DFT results

PbSbAsO6 [P312] by AM05 → hole mass (harmonic mean over directions) 0.675 m_e